First-principles data

| Formula | Symmetry | System | Theory | Result | experimental value |
|---|---|---|---|---|---|
| trigonal HfNbS4 | P-3m1, #164 | tantalum replacing niobium (Ta_Nb), 1/4 substitution | PBE+D3(BJ) | unit-cell edge length a 3.470 Å; cell length c 11.49 Å; average distance from the impurity site to the 6 nearest atoms 2.483 Å; volume change per atom 0.134 % | - |
| cubic MgNi2Ga | Fm-3m, #225 | - | DFT (r2SCAN) | unit-cell edge length a 5.848 Å | - |
| NbNiSi | F-43m | Ti substituting for Nb, 1 in 8 | DFT-PBE | unit-cell edge length a 5.657 Å; average distance from the impurity site to the 4 nearest atoms 2.362 Å; volume change per atom -0.680 % | - |
| orthorhombic FeCoNi | Imm2, #44 | - | DFT (LDA) | unit-cell edge length a 2.400 Å; b-axis length 3.487 Å; cell length c 7.334 Å | - |
| ilmenite NaSbO3 | R-3 | - | DFT (r2SCAN) | unit-cell edge length a 5.310 Å; cell length c 15.86 Å; density ρ 4.959 g/cm^3; ⟨dNN⟩ 2.050 Å; minimum interatomic distance 1.985 Å | a = 5.301, c = 15.932 Å (brizziite), density 4.95 g/cm³ (brizziite, calculated from X-ray cell) |
| trigonal W2Mo2S5Se3 | P3m1, #156 | - | r2SCAN+D3(BJ) | unit-cell edge length a 3.218 Å; cell length c 25.25 Å | - |
| tetragonal FeCo3 | P4/mmm, #123 | ruthenium replacing cobalt (Ru_Co) (next to 12 Co), 1/24 substitution | DFT (r2SCAN) | unit-cell edge length a 2.486 Å; cell length c 7.267 Å; average distance from the impurity site to the 12 nearest atoms 2.528 Å; volume change per atom 1.227 % | - |
| tetragonal Hg3SeTe2 | I-4m2, #119 | - | DFT (r2SCAN) | unit-cell edge length a 4.576 Å; cell length c 19.23 Å; density ρ 7.718 g/cm^3; ⟨dNN⟩ 2.775 Å; minimum interatomic distance 2.719 Å | - |